## 4H-Ag (P63/mmc), (0001) surface, 4.7 Å film
revPBE results
E_vac − EF: 4.3 eV
experiment: Ag (Fm-3m): work function = 4.3 eV (approximate)

## CsCl-type RuSi, (110)-oriented surface, 6.2-Å-thick slab
DFT (r2SCAN) results
E_vac − EF: 4.9 eV

## CGeSi2 (P3m1), (11-20)-oriented surface, 3.4-Å-thick slab
DFT-PBE results
E_vac − EF: 4.5 eV

## PdPtSi2 (Pmn2_1), (100)-oriented surface, 7.1-Å-thick slab
WC results
E_vac − EF: 4.8 eV

## HfO8TiW2 (Cmmm), (010)-oriented surface, 3.4-Å-thick slab
DFT-PBEsol results
E_vac − EF: 4.7 eV

## NiFe, (001) film, about 8 Å thick ({311} on the underlying cubic axes), with Ru for the outermost Fe
DFT-PBEsol results
E_vac − EF: 4.9 eV

## TiMo (Cmmm), (100) surface, 7.9 Å film
optB86b-vdW results
E_vac − EF: 3.8 eV

## lutetium nickel borocarbide (LuNi2B2C) (I4/mmm), (100)-oriented surface, 3.4-Å-thick slab
AM05 results
E_vac − EF: 4.2 eV